Computed values

We ran HSE06 on r²SCAN geometries on an In atom (bonded to 5 O at 2.07 to 2.35 Å) in a-InGaZnO4 (cooling rate 3 K/ps) (defect-free, quenched sample 5) (remark: such values missed their lab check, which had only other elements; a learned potential made the glass) and found that its QCC C_Q for In-115 is 193 MHz.